First-principles data

## B2 ScPt (space group Pm-3m), r2SCAN structure
DFT-PBEsol results
remark: the lattice has imaginary phonons at 295 K in one or more functionals
ballistic conductance per unit area across the (001) plane: 0.892 ×10¹⁵ S/m²
ballistic conductance per unit area across the (110) plane: 1.03 ×10¹⁵ S/m²
ballistic conductance per unit area across the (111) plane: 1.11 ×10¹⁵ S/m²

## dissociation of gas-phase AgCl(PH3)⁺ into Ag(PH3)⁺ and Cl
ωB97M-V//ωB97X-D3(BJ) results
remark: not checked against measurements
energy change on dissociation at 0 K: 0.73 eV

## formation of CH3Si(CH3)2SiH2Cl from SiH(CH3)3 and SiHCl via gas-phase insertion
ωB97X-D3(BJ) results
Si–H interatomic distance for the bond that reacts in the first reactant: 1.49 Å
Mayer bond index for the Si-H bond that reacts in the first reactant: 0.94
Si partial charge in the first reactant (Hirshfeld scheme): 0.36 e

## gaseous Ga(NMe2)3⁺, doublet, cation of: tris(dimethylamido)gallium
ωB97X-D3(BJ) results
min. Ga-N distance (centre to ligand): 1.784 Å
maximum Ga–N distance (central atom to ligand): 1.993 Å
smallest N–Ga–N bond angle: 110 °
largest N–Ga–N bond angle: 140 °

## gaseous WO(OMe), name: methoxooxotungsten
PBE0-D3(BJ)//ωB97X-D3(BJ) results
remark: the doublet is spin-contaminated, so the true gap may differ much
electronic energy of the S = 1/2 state relative to the S = 3/2 state: 0.44 eV

## an isolated pair of neutral Br and Ta atoms, lowest electronic state found, head-on collision, by centre-of-mass energy
scalar-relativistic LDA results
remark: not checked against measurements; lacks spin-orbit coupling, which matters here
minimum internuclear distance at a collision energy of 1 eV: 1.790 Å
minimum internuclear distance at a collision energy of 3 eV: 1.733 Å
minimum internuclear distance at a collision energy of 10 eV: 1.604 Å
minimum internuclear distance at a collision energy of 30 eV: 1.414 Å
minimum internuclear distance at a collision energy of 100 eV: 1.156 Å

## one Ar atom on free-standing monolayer 1H-MoS2 with one Mo vacancy
RPBE-D3(0) on r²SCAN+rVV10 geometries results
remark: r2SCAN+rVV10 missed its lab check on the few such cases measured; partly strain, at r2SCAN+rVV10's lattice constant
E_TS − E_sheet − E_gas for permeation: 4.47 eV

## cleavage of the Si-O bond in the HSQ model cluster SiH2(OH)-OSiH3 by aqueous F⁻, 3 additional explicit water molecules, 1 M etchant, associative mechanism
ωB97M-V/SMD//B3LYP-D4 results
remark: this method missed its lab check; the change with temperature is unreliable; rough, as its top isn't a saddle
overall free-energy barrier ΔG‡ (80 °C, largest climb from the reactants or any earlier minimum): 74.5 kJ mol⁻¹
log10 k (Eyring, per bond, k in s⁻¹, 80 °C, 1 M etchant): 1.8

## gas-phase formation of WO(NH2NH)Cl3 and HCl from WOCl4 and N2H4 by protonolysis
ωB97X-D3(BJ) results
W–Cl interatomic distance for the bond that reacts in the first reactant: 2.28 Å
Mayer bond index for the W-Cl bond that reacts in the first reactant: 1.10
W partial charge in the first reactant (Hirshfeld scheme): 0.69 e
r(H-N) for the reacting bond of reactant 2: 1.02 Å
MBO of the reacting H–N bond in reactant 2: 0.99

## pair of neutral F and Mg atoms in vacuum, lowest-energy electronic solution found
scalar-relativistic r²SCAN results
energy difference ΔE between the second-lowest and lowest electronic configurations found at a separation of 0.5 Å: 0.53 eV
energy difference ΔE between the second-lowest and lowest electronic configurations found at a separation of 0.8 Å: 0.37 eV

## process SiH2(NH2)(NHSiH3) + H3PO4 → P(O)(OH)2(OSiH2NH2) + SiH3(NH2) in the aqueous phase, pure water as a continuum only, non-dissociated solutes at 1 mol/L
DLPNO-CCSD(T)/CBS//B3LYP-D4 plus ωB97M-V/SMD solvation results
remark: checked against only a few measurements
reaction free energy at 25 °C: -43.2 kJ mol⁻¹

## a single Ni adatom at a close-packed step of Mo(110)
transition-state theory on r²SCAN+rVV10 results
remark: this method missed its lab check on barriers; the slab's magnetism may be an artefact
hopping rate per path along the step edge, at its foot, at 25 °C: 3900 s⁻¹
hopping rate per path along the step edge, at its foot, at 100 °C: 250000 s⁻¹
hopping rate per path along the step edge, at its foot, at 250 °C: 2.9e+07 s⁻¹
hopping rate per path along the step edge, at its foot, at 400 °C: 4e+08 s⁻¹